Computed values

orthorhombic LiSb$_{3}$O$_{4}$Br$_{2}$ (Amm2, #38)
functional: HSE06
ΔH$_{f}$: -1.3 eV per atom

monoclinic MoSnPtTe$_{6}$ (Cm, #8)
functional: LDA
remark: doubtful: it includes the strain energy of another functional's geometry
ΔH$_{f}$: -0.1 eV per atom

cubic Ni$_{3}$Sb (Pm$\bar{3}$m, #221)
functional: r²SCAN
ΔH$_{f}$: -0.1 eV per atom
lab value: Ni3Sb (δ, Pmmn): formation enthalpy -75.3 kJ/mol

PdZrMoSe6 (P3m1)
functional: MACE-MPA-0 (machine-learned potential)
remark: doubtful: it includes the strain energy of another functional's geometry
ΔH$_{f}$: -0.6 eV per atom

tetragonal Ni$_{2}$CuSb (P4/mmm, #123)
functional: TPSS
remark: doubtful: it includes the strain energy of another functional's geometry
ΔH$_{f}$: -0.1 eV per atom

TiRh2Al5 (P2/m)
functional: LDA
ΔH$_{f}$: -0.5 eV per atom

Zr4Ni5Ag3Sn4 (P-43m)
functional: LDA
remark: doubtful: it includes the strain energy of another functional's geometry
ΔH$_{f}$: -0.3 eV per atom

triclinic C$_{4}$H$_{24}$Cl$_{2}$N$_{8}$NiO$_{8}$Te$_{4}$ (P$\bar{1}$, #2)
functional: r²SCAN+rVV10
remark: doubtful: it includes the strain energy of another functional's geometry
ΔH$_{f}$: -0.3 eV per atom

tetragonal LaSnO$_{2}$Br (I4mm, #107)
functional: r²SCAN
ΔH$_{f}$: -2.5 eV per atom

hexagonal ZrSi$_{2}$ (P6$_{2}$22, #180)
functional: r²SCAN
ΔH$_{f}$: -0.5 eV per atom
lab value: ZrSi2 (Cmcm): formation enthalpy -162 kJ/mol

CuAlSiTe4 (I-4)
functional: MACE-MPA-0 (machine-learned potential)
ΔH$_{f}$: -0.2 eV per atom

Ag2PbS3 (Cmc21)
functional: PET-OMat-S (machine-learned potential)
ΔH$_{f}$: -0.1 eV per atom

Fe3Al2Si (P-3m1)
functional: PBEsol
ΔH$_{f}$: -0.5 eV per atom

Mg6Pt2Ag (P-3m1)
functional: PBEsol
ΔH$_{f}$: -0.5 eV per atom

cubic Sr$_{2}$UCdO$_{6}$ (Fm$\bar{3}$m, #225)
functional: r²SCAN+D3(BJ)
ΔH$_{f}$: -2.9 eV per atom

Au4AlGa (Pmc21)
functional: HSE06
ΔH$_{f}$: -0.2 eV per atom

monoclinic Pt$_{2}$Fe$_{5}$Pd$_{3}$ (P2/m, #10)
functional: HSE06
ΔH$_{f}$: -0.5 eV per atom

monoclinic HfCr$_{3}$C$_{2}$N$_{2}$ (C2/m, #12)
functional: HSE06
ΔH$_{f}$: 0.1 eV per atom

U2Ir2Sn (P4/mbm)
functional: LDA
remark: doubtful: it includes the strain energy of another functional's geometry
ΔH$_{f}$: -0.4 eV per atom

Sn4SeS3 (P-1)
functional: rev-vdW-DF2
ΔH$_{f}$: -0.6 eV per atom

triclinic Zr$_{4}$ZnCdS (P$\bar{1}$, #2)
functional: HSE06
ΔH$_{f}$: -0.6 eV per atom

HfVF6 (Fm-3m)
functional: PBEsol
ΔH$_{f}$: -3.3 eV per atom

Ta4Pt5Pd (P4/mmm)
functional: MS1
remark: doubtful: it includes the strain energy of another functional's geometry
ΔH$_{f}$: -0.6 eV per atom

HfAgSi2 (P4/nmm)
functional: PBEsol
ΔH$_{f}$: -0.4 eV per atom